At the GGA-PBEsol level, Sc2GaAlO6 in R3 shows a mean electron mass of 0.63 electron masses.